{"compound": "a-InGaZnO4 (cooling rate 3 K/ps)", "system": "Ga atom (bonded to 4 O at 1.78 to 1.89 Å), defect-free, quenched sample 8", "method": "r²SCAN with semicore states", "remark": "such values missed their lab check; a learned potential made the glass", "C_Q (e²qQ/h) of ⁷¹Ga [MHz]": 18.0}
{"compound": "a-Ga2O3", "system": "Ga atom (bonded to 4 O; to 5 O without the defect; 2.95 Å from the defect) at an O vacancy (charge 0; the missing O was bonded to 3 Ga; nearest metals Ga at 1.3 Å, Ga at 1.7 Å, Ga at 3.0 Å, Ga at 3.2 Å and Ga at 3.3 Å)", "method": "LAK on r²SCAN geometries", "remark": "such values missed their lab check; a learned potential made the glass; includes a lasting rearrangement of the glass", "C_Q (e²qQ/h) of ⁷¹Ga [MHz]": 19.2}
{"compound": "amorphous In-Ga-Zn oxide (In:Ga:Zn = 2:3:1)", "system": "Ga atom (bonded to 4 O at 1.80 to 1.93 Å), defect-free, quenched sample 2", "method": "r²SCAN", "remark": "such values missed their lab check; a learned potential made the glass", "C_Q (e²qQ/h) of ⁷¹Ga [MHz]": 23.3, "quadrupolar asymmetry": 0.66}
{"compound": "amorphous mixed oxide of indium, gallium and zinc in the atomic proportions 1:3:6", "system": "Ga atom (bonded to 4 O at 1.83 to 1.99 Å), defect-free, quenched sample 3", "method": "HSE06 on r²SCAN geometries", "remark": "such values missed their lab check; a learned potential made the glass", "C_Q (e²qQ/h) of ⁷¹Ga [MHz]": 24.9}
{"compound": "amorphous mixed oxide of indium, gallium and zinc in the atomic proportions 1:3:2", "system": "Ga atom (bonded to 4 O at 1.84 to 1.86 Å), defect-free, quenched sample 5", "method": "LAK on r²SCAN geometries", "remark": "such values missed their lab check; a learned potential made the glass", "C_Q (e²qQ/h) of ⁷¹Ga [MHz]": -10.4}
{"compound": "amorphous mixed oxide of indium, gallium and zinc in the atomic proportions 2:1:1", "system": "Ga atom (with a share of the trapped electrons; neighbours O at 1.86, 1.93 and 1.97 Å; nearest metal In at 2.76 Å; 3.13 Å from the defect) at interstitial H (charge -1; as a hydroxyl; nearest metals Zn at 2.5 Å, Ga at 2.8 Å, In at 2.8 Å, In at 3.0 Å and In at 3.0 Å)", "method": "LAK on r²SCAN geometries", "remark": "such values missed their lab check; a learned potential made the glass; it may ionize in a larger cell; metals trap two of the electrons, and in HSE06 such forms are almost never as stable as charge +1", "C_Q (e²qQ/h) of ⁷¹Ga [MHz]": -20.3, "quadrupolar asymmetry": 0.60}
{"compound": "amorphous mixed oxide of indium, gallium and zinc in the atomic proportions 5:1:3", "system": "Ga atom (bonded to 4 O; 3.69 Å from the defect) at interstitial H (charge +1; as a hydroxyl; nearest metals In at 2.6 Å, Zn at 2.6 Å, In at 2.6 Å, In at 2.6 Å and In at 2.7 Å)", "method": "HSE06 on r²SCAN geometries", "remark": "such values missed their lab check; a learned potential made the glass", "C_Q (e²qQ/h) of ⁷¹Ga [MHz]": -15.6}
{"compound": "amorphous In-Ga-Zn oxide (In:Ga:Zn = 1:1:2)", "system": "Ga atom (bonded to 4 O; 3.63 Å from the defect) at an O vacancy holding one H (charge +1; as H on metal; the missing O was bonded to 1 In, 1 Ga and 2 Zn; nearest metals Zn at 2.0 Å, Zn at 2.0 Å, In at 2.2 Å, Ga at 2.5 Å and Zn at 3.4 Å)", "method": "HSE06 on r²SCAN geometries", "remark": "such values missed their lab check; a learned potential made the glass", "C_Q (e²qQ/h) of ⁷¹Ga [MHz]": 11.4}
{"compound": "amorphous mixed oxide of indium, gallium and zinc in the atomic proportions 2:2:1", "system": "Ga atom (bonded to 5 O; 3.83 Å from the defect) at interstitial H (charge +1; as a hydroxyl; nearest metals Ga at 2.3 Å, Ga at 2.4 Å, Ga at 2.6 Å, Zn at 2.7 Å and In at 2.7 Å)", "method": "HSE06 on r²SCAN geometries", "remark": "such values missed their lab check; a learned potential made the glass", "C_Q (e²qQ/h) of ⁷¹Ga [MHz]": -9.3}
{"compound": "non-crystalline In-Ga oxide of metal composition In:Ga = 1:5", "system": "Ga atom (bonded to 5 O at 1.84 to 2.10 Å), defect-free, quenched sample 1", "method": "LAK on r²SCAN geometries", "remark": "such values missed their lab check; a learned potential made the glass", "C_Q (e²qQ/h) of ⁷¹Ga [MHz]": -17.1}
{"compound": "non-crystalline Ga-Zn oxide of metal composition Ga:Zn = 1:1", "system": "Ga atom (bonded to 4 O; 3.62 Å from the defect) at interstitial H (charge -1; as a hydroxyl; nearest metals Zn at 2.5 Å, Ga at 2.6 Å, Zn at 2.6 Å, Zn at 2.6 Å and Zn at 2.6 Å)", "method": "LAK on r²SCAN geometries", "remark": "such values missed their lab check; a learned potential made the glass; it may ionize in a larger cell; metals trap two of the electrons, and in HSE06 such forms are almost never as stable as charge +1; includes a lasting rearrangement of the glass", "C_Q (e²qQ/h) of ⁷¹Ga [MHz]": -4.9}
{"compound": "amorphous mixed oxide of indium, gallium and zinc in the atomic proportions 4:2:3", "system": "Ga atom (bonded to 4 O; 2.88 Å from the defect) at an O vacancy holding two H (charge +2; as one H on metal and a hydroxyl; the missing O was bonded to 3 In; nearest metals In at 2.1 Å, In at 2.5 Å, Zn at 2.8 Å, In at 2.9 Å and Zn at 3.4 Å)", "method": "LAK on r²SCAN geometries", "remark": "such values missed their lab check; a learned potential made the glass; the sign means little, as η is near 1", "C_Q (e²qQ/h) of ⁷¹Ga [MHz]": -20.5}